Crystal  Theory  Remark  Total dielectric constant (electronic + ionic)
(HfO2)0.813(Al2O3)0.07(ZrO2)0.118 glass  r2SCAN  a learned potential made the glass  18.760
(Al2O3)0.305(B2O3)0.221(SiO2)0.397(ZrO2)0.076 glass  r2SCAN  a learned potential made the glass  5.793